First-principles data

CoRaF₆ in C2/m, #12 by HSE06 → computed energy band gap 3.82 eV